DFT results

When the Sc-Mg-Al compound ScMg2Al20 in Amm2 (ISPIN = 1) is calculated with r²SCAN, the crystal density is 2.75 g/cm^3, the cohesive energy is 3.51 eV per atom and the DOS(EF) is 0.356 per eV per atom.